Calculated properties

compound	space group	case	functional	remark	result	measured
Al₆MoW₂	C222	external pressure of 6 GPa	PBEsol+SOC	-	calculated band gap E_g 0.00 eV	-
Ca2MnCrF10	P-1	at 6 GPa	PBEsol	-	mean atomic volume 12.1 A^3/atom	-
CuInPdZr	F-43m	cell parameters taken from TiPdCuIn	PBEsol	-	elastic constant C44 103.3 GPa; ν_VRH 0.373; polycrystalline longitudinal sound velocity 5.347 km s⁻¹; transverse elastic wave velocity in the polycrystal 2.407 km s⁻¹; Debye characteristic temperature from elastic data 324.7 K	-
S	P2₁/c	-1.2% (100) biaxial strain	HSE06+D3(BJ)	-	calculated band gap E_g 3.29 eV	unstrained S (Fddd): band gap = 2.5 eV
C₇H₄BrNO	P2₁	external pressure of 1 GPa	HSE06+D3	-	calculated lowest direct bandgap 3.605 eV	-
O₃PbZr	P4mm	-	r2SCAN	-	density 7.856 g/cm3; ⟨d_NN⟩ 2.140 angstrom; a 4.138 angstrom; unit-cell parameter c 4.277 angstrom; mean bond length between the Zr site and its 6 nearest neighbours 2.110 angstrom	O3PbZr (Pbam): density = 8.3 g/cm³
Ni₅Si	Cmmm	-	PET-OMat-S (machine-learned potential)	-	formation energy from the elements -0.28 eV per atom	-
PbCr2O5	P21/m	-	r2SCAN	not the ground state	B_0 72 GPa	-
CaS₃V	Pnma	-	LDA	-	N(E) within ~0.4 eV of E_F 0.541 states/eV per atom; spin polarization near the Fermi level 82.27 %; highest spin magnetic moment among all atomic sites 1.305 Bohr magnetons	-
TiNi4Au	F-43m	at 10 GPa	r2SCAN+rVV10	-	reflectivity at 589 nm 62.15 %; index of refraction at 589 nm 2.784; Im(ñ) at 589 nm 3.886; index of refraction at 193 nm 1.165; Im(ñ) at 193 nm 1.763	-
PbPdTi	F-43m	-	EAM (force field)	-	mean atomic volume 23.6 A^3/atom	-
O₈SrTiV₂	P-3m1	+3.6% (11-20) biaxial strain	PBEsol	-	mean atomic volume 15.1 A^3/atom	-